Computed values

Q: What does r2SCAN meta-GGA give for NaLi2PO4 in Pmn21?
A: The E_f is -2.5 eV atom⁻¹.

Q: What does r2SCAN+U give for rhombohedral UV(BO₃)₂ in R3̄?
A: The E_f is -2.9 eV atom⁻¹.